Within PBE, trigonal MnFePtPd9 (P3m1) is found to have a volume of 15.1 Å³ per atom.
tetragonal iridium dioxide (P4_2/mnm) was studied in optB88-vdW, where its bulk modulus equals 276 GPa.